DFT-r2SCAN run on Al₃Ga₂La₃ in Cmcm finished: principal component of the electric field gradient at the gallium site = -2.15 ×10²¹ V/m², EFG asymmetry (Ga) = 0.98, unsigned quadrupole coupling constant (QCC) of Ga = 8.91 MHz, highest-frequency Ga NQR line = 5.12 MHz
DFT-HSE06 run on InCa₂LiGe₂ in Pnma finished: calculated E_g^dir = 0.32 eV, calculated band gap in the presence of spin-orbit coupling = 0.29 eV, calculated lowest direct energy gap with spin–orbit effects = 0.29 eV
DFT-r2SCAN run on Ba2EuB6O12 in R-3 finished: magnetic moment at the Eu site = 6.75 μ_B
DFT-r2SCAN run on Zn₃Mo in Pm-3m finished: average QTAIM charge of Mo = 0.26 e, average QTAIM charge of Zn = -0.09 e
DFT-r2SCAN run on SrMg9Cu3 in C2/m finished: average Bader volume per Sr atom = 21.4 Å³, average Bader volume per Mg atom = 12.1 Å³, average Bader volume per Cu atom = 46.1 Å³
DFT-HSE06 run on Y₃NaTe₄ in Cmmm finished: calculated band gap in the presence of spin-orbit coupling = 0.00 eV
r²SCAN+rVV10 run on Rb4Dy3ScSe8 in R-3m finished: formation enthalpy = -1.99 eV atom⁻¹
DFT-r2SCAN run on Ti₁₀C₉ in C2/c finished: shear modulus of elasticity = 183 GPa, elastic modulus (E) = 436 GPa, Poisson's ratio σ = 0.19, calculated density = 4.80 g/cc, B = 235 GPa, universal anisotropy factor A_U = 0.01